DFT results

Within harmonic transition-state theory on RPBE//rev-vdW-DF2, the reaction Ru(Me-amd)* + O* → Ru(CH3NC(CH3)NCH2)* + OH* on Ru(10-15) (Me-amd: N,N'-dimethylacetamidinate) is found to have a log10(kf/s⁻¹) at 200 °C, per site at unit coverages of -1.1, a log10(kf/s⁻¹) at 300 °C, per site at unit coverages of 1.3, a log10(kf/s⁻¹) at 400 °C, per site at unit coverages of 3.1 and a log10 kb (s⁻¹ per site, unit coverages) at 300 °C of 0.2.
Within harmonic transition-state theory on rev-vdW-DF2, the surface step H2* + O* → OH* + H* on an Mo(110) slab carrying 10.7 preadsorbed O atoms per nm² (surface cell area 1.12 nm²) (remark: this method missed its lab check on clean surfaces' barriers; the layer has a lower arrangement that the search missed; the layer rearranges into a higher form than its reference, and a lower one may exist) is found to have a log10(kf/s⁻¹) at 200 °C, per site at unit coverages of -1.3, a log10(kf/s⁻¹) at 300 °C, per site at unit coverages of 1.2 and a log10(kf/s⁻¹) at 400 °C, per site at unit coverages of 2.9.